DFT results

CuTi6Zn (P4/mmm, no. 123), neutral interstitial nitrogen (N_i), supercell size: 32 atoms, reference: pure elements; PBEsol; defect formation energy -2.83 eV
Pt2RhZn3 (P4/mmm, no. 123), (101) facet, 11.4 Å slab; HSE06; electronic density of states near the Fermi level (within about 0.2 eV) 0.255 states/eV per atom
2H delafossite copper(I) aluminate, substitutional iron on the aluminum site (Fe_Al), 1-in-8 replacement; PBEsol+SOC; total magnetic moment per cell 4.969 μB; largest on-site spin moment 3.886 μB; maximum absolute m_orb over all atomic sites 0.042 μB
germanium(II) iodide (P6_3mc, no. 186), two-dimensional (2D) nanosheet, 2-layer; MS0; hole effective mass (harmonic mean over directions) 1.070 m_e